4H-SiC(0001), with one H on each top Si atom, after adsorbing 3.1 HF per nm², 0.98 nm² cell by r2SCAN+rVV10 (remark: a rebuilt layer, which a real surface needn't reach; from a provisional projection; on the hexagonally stacked one of this polytype's two terraces) → mean ICOHP of the intact back bonds to C before the modification (surface Si bonded to 1 F of the added atoms) -7.02 eV, mean ICOHP of the intact back bonds to C after the modification (surface Si bonded to 1 F of the added atoms) -7.49 eV